Formula; Space group; Case; experiment; Theory; Result
GaCoHf; P-62m; -4.5% (10-10) biaxial strain, out-of-plane dimension fixed; -; optB88-vdW; "density of states N(E) averaged over approximately E_F ± 0.2 eV 0.655 states/eV per atom; E(ε) − E(0) 79.89 meV/atom; average in-plane normal stress (+ tensile, − compressive) -21.05 GPa"
inverse perovskite PbSr3O; -; -; -; PBEsol; bulk modulus K 47 GPa
InCuAsCl; R3m; -; -; r2SCAN+D3(BJ); mean magnitude of the group velocity on the Fermi surface 3.810 10⁵ m/s
CaBa2TeO6; I4/m; -; CaBa2TeO6 (perovskite-type, Fm-3m): density 6.04 g/cm³ (X-ray density); LDA; "crystallographic density D_x 6.263 g/cc; unit-cell parameter a 5.859 Å"